BaV3O8 (space group P-1) (at 600 K) was studied in r²SCAN+U, where its κ_ph ∥ a equals 1.9 W/(m·K), its κ_ph ∥ b equals 1.8 W/(m·K) and its c-axis lattice thermal conductivity equals 1.2 W/(m·K). Experimentally, CaLa4Si3O13 (P63/m) has a thermal conductivity of 1.9 W/(m K) (single crystal, along a). Within r2SCAN meta-GGA, CaLa4Si3O13 (space group P6_3, No. 173) (300 K) is found to have a lattice thermal conductivity (k_L) of 1.8 W/(m·K), a k_L (no isotope scattering) of 1.9 W/(m·K), a κ_L at 100 nm grain size of 1.5 W/(m·K), a thermal diffusivity due to phonons of 0.83 mm²/s, a heat capacity at constant volume (C_v) of 2.21 MJ/(m³ K) and a heat-capacity-weighted mean anharmonic linewidth relative to frequency (%) of 2.8. Within r2SCAN meta-GGA, TiGeO4 (space group I-4m2) (at 300 K) is found to have a κ_ph ∥ a of 24 W/(m·K), a κ_ph ∥ b of 24 W/(m·K) and a c-axis lattice thermal conductivity of 17 W/(m·K). kagome-staircase Ni3V2O8 (600 K) was studied in r²SCAN+U, where its lattice thermal conductivity (k_L) equals 5.8 W/(m·K), its k_L (no isotope scattering) equals 5.9 W/(m·K), its κ_L at 100 nm grain size equals 4.2 W/(m·K), its thermal diffusivity due to phonons equals 1.6 mm²/s, its heat capacity at constant volume (C_v) equals 3.54 MJ/(m³ K) and its heat-capacity-weighted mean anharmonic linewidth relative to frequency (%) equals 3.3. Cu2MnCr3Se8 (space group R-3m, No. 166) (600 K) was studied in r2SCAN meta-GGA (remark: metallic, and in good metals electrons carry most of the heat; the lattice part leaves out scattering by electrons, so may be too high), where its lattice thermal conductivity (k_L) equals 4.9 W/(m·K), its k_L (no isotope scattering) equals 4.9 W/(m·K), its κ_L at 100 nm grain size equals 3.1 W/(m·K), its thermal diffusivity due to phonons equals 2.4 mm²/s, its heat capacity at constant volume (C_v) equals 2.04 MJ/(m³ K) and its heat-capacity-weighted mean anharmonic linewidth relative to frequency (%) equals 1.7. NaIO2F2 (space group Cmcm, No. 63) (300 K) was studied in r2SCAN meta-GGA, where its κ_ph ∥ a equals 1.7 W/(m·K), its κ_ph ∥ b equals 1.1 W/(m·K) and its c-axis lattice thermal conductivity equals 1.9 W/(m·K). Within r²SCAN+U, Sr2FeTaO6 (space group P21/c) (at 600 K) is found to have a lattice thermal conductivity (k_L) of 2.0 W/(m·K), a k_L (no isotope scattering) of 2.0 W/(m·K), a κ_L at 100 nm grain size of 2.0 W/(m·K), a thermal diffusivity due to phonons of 0.66 mm²/s, a heat capacity at constant volume (C_v) of 3.11 MJ/(m³ K) and a heat-capacity-weighted mean anharmonic linewidth relative to frequency (%) of 7.5. Within r2SCAN meta-GGA, KLiTmF5 (space group P21/c) (at 300 K) is found to have a lattice thermal conductivity (k_L) of 2.2 W/(m·K), a k_L (no isotope scattering) of 2.2 W/(m·K), a κ_L at 100 nm grain size of 1.8 W/(m·K), a thermal diffusivity due to phonons of 0.81 mm²/s, a heat capacity at constant volume (C_v) of 2.72 MJ/(m³ K) and a heat-capacity-weighted mean anharmonic linewidth relative to frequency (%) of 3.9. Within r²SCAN+U, CrRhGeO6 (space group P42nm) (at 600 K) is found to have a κ_ph ∥ a of 14 W/(m·K), a κ_ph ∥ b of 14 W/(m·K) and a c-axis lattice thermal conductivity of 17 W/(m·K). Li3FeN2 (space group Ibam, No. 72) (600 K) was studied in r2SCAN meta-GGA, where its κ_ph ∥ a equals 5.3 W/(m·K), its κ_ph ∥ b equals 3.6 W/(m·K) and its c-axis lattice thermal conductivity equals 8.9 W/(m·K). FrNiCoF6 (space group Imma) (at 300 K) was studied in r²SCAN+U, where its lattice thermal conductivity (k_L) equals 1.5 W/(m·K), its k_L (no isotope scattering) equals 1.5 W/(m·K), its κ_L at 100 nm grain size equals 1.4 W/(m·K), its thermal diffusivity due to phonons equals 0.66 mm²/s, its heat capacity at constant volume (C_v) equals 2.33 MJ/(m³ K) and its heat-capacity-weighted mean anharmonic linewidth relative to frequency (%) equals 4.2. urusovite CuAlO(AsO4) (300 K) was studied in r2SCAN meta-GGA, where its lattice thermal conductivity (k_L) equals 7.1 W/(m·K), its k_L (no isotope scattering) equals 7.1 W/(m·K), its κ_L at 100 nm grain size equals 4.2 W/(m·K), its thermal diffusivity due to phonons equals 3.2 mm²/s, its heat capacity at constant volume (C_v) equals 2.23 MJ/(m³ K) and its heat-capacity-weighted mean anharmonic linewidth relative to frequency (%) equals 1.4. RbNdTe2 (space group R-3m, No. 166) (300 K) was studied in r²SCAN+rVV10, where its lattice thermal conductivity (k_L) equals 2.6 W/(m·K), its k_L (no isotope scattering) equals 2.6 W/(m·K), its κ_L at 100 nm grain size equals 2.1 W/(m·K), its thermal diffusivity due to phonons equals 2.5 mm²/s, its heat capacity at constant volume (C_v) equals 1.05 MJ/(m³ K) and its heat-capacity-weighted mean anharmonic linewidth relative to frequency (%) equals 1.5. Zn2SnSiP4 (space group I-4) (at 600 K) was studied in r2SCAN meta-GGA, where its lattice thermal conductivity (k_L) equals 12 W/(m·K), its k_L (no isotope scattering) equals 13 W/(m·K), its κ_L at 100 nm grain size equals 4.5 W/(m·K), its thermal diffusivity due to phonons equals 6.5 mm²/s, its heat capacity at constant volume (C_v) equals 1.93 MJ/(m³ K) and its heat-capacity-weighted mean anharmonic linewidth relative to frequency (%) equals 1.9. MnSn2O6 (space group P4_2/mnm, No. 136) (300 K) was studied in r²SCAN+U, where its lattice thermal conductivity (k_L) equals 29 W/(m·K), its k_L (no isotope scattering) equals 31 W/(m·K), its κ_L at 100 nm grain size equals 14 W/(m·K), its thermal diffusivity due to phonons equals 11 mm²/s, its heat capacity at constant volume (C_v) equals 2.71 MJ/(m³ K) and its heat-capacity-weighted mean anharmonic linewidth relative to frequency (%) equals 0.78. Within r²SCAN+rVV10, Ga4Sb3As (space group I-42m) (at 600 K) is found to have a κ_ph ∥ a of 10 W/(m·K), a κ_ph ∥ b of 10 W/(m·K) and a c-axis lattice thermal conductivity of 8.8 W/(m·K). Ca7CuPt2O12 (space group C2, No. 5) (600 K) was studied in r2SCAN meta-GGA, where its κ_ph ∥ a equals 2.0 W/(m·K), its κ_ph ∥ b equals 1.5 W/(m·K) and its c-axis lattice thermal conductivity equals 2.0 W/(m·K). Within r2SCAN meta-GGA, NaTlO2 (space group R-3m) (at 300 K) is found to have a κ_ph ∥ a of 6.6 W/(m·K), a κ_ph ∥ b of 6.6 W/(m·K) and a c-axis lattice thermal conductivity of 3.9 W/(m·K). Within r²SCAN+rVV10, MgInGaSe4 (space group I-4) (at 300 K) is found to have a lattice thermal conductivity (k_L) of 5.1 W/(m·K), a k_L (no isotope scattering) of 5.2 W/(m·K), a κ_L at 100 nm grain size of 2.7 W/(m·K), a thermal diffusivity due to phonons of 3.5 mm²/s, a heat capacity at constant volume (C_v) of 1.45 MJ/(m³ K) and a heat-capacity-weighted mean anharmonic linewidth relative to frequency (%) of 0.97. Ca3MoO6 (space group R-3) (at 300 K) was studied in r2SCAN meta-GGA, where its lattice thermal conductivity (k_L) equals 6.5 W/(m·K), its k_L (no isotope scattering) equals 6.6 W/(m·K), its κ_L at 100 nm grain size equals 4.1 W/(m·K), its thermal diffusivity due to phonons equals 2.8 mm²/s, its heat capacity at constant volume (C_v) equals 2.35 MJ/(m³ K) and its heat-capacity-weighted mean anharmonic linewidth relative to frequency (%) equals 2.0. Ba2Bi2O2Se3 (space group C2/m, No. 12) (300 K) was studied in r²SCAN+rVV10, where its κ_ph ∥ a equals 1.1 W/(m·K), its κ_ph ∥ b equals 2.5 W/(m·K) and its c-axis lattice thermal conductivity equals 1.1 W/(m·K). Within r²SCAN+rVV10, ordered Sr0.75Ca0.25S (space group Cmmm, No. 65) (600 K) is found to have a κ_ph ∥ a of 4.0 W/(m·K), a κ_ph ∥ b of 3.7 W/(m·K) and a c-axis lattice thermal conductivity of 4.8 W/(m·K). Within r2SCAN meta-GGA, Y2CuAuO4 (space group P-6m2, No. 187) (300 K) is found to have a lattice thermal conductivity (k_L) of 11 W/(m·K), a k_L (no isotope scattering) of 11 W/(m·K), a κ_L at 100 nm grain size of 6.1 W/(m·K), a thermal diffusivity due to phonons of 5.1 mm²/s, a heat capacity at constant volume (C_v) of 2.14 MJ/(m³ K) and a heat-capacity-weighted mean anharmonic linewidth relative to frequency (%) of 1.9. perovskite CsCaH3 (space group Pm-3m) (at 300 K) was studied in r2SCAN meta-GGA, where its lattice thermal conductivity (k_L) equals 6.9 W/(m·K), its k_L (no isotope scattering) equals 7.5 W/(m·K), its κ_L at 100 nm grain size equals 4.7 W/(m·K), its thermal diffusivity due to phonons equals 5.0 mm²/s, its heat capacity at constant volume (C_v) equals 1.38 MJ/(m³ K) and its heat-capacity-weighted mean anharmonic linewidth relative to frequency (%) equals 4.9.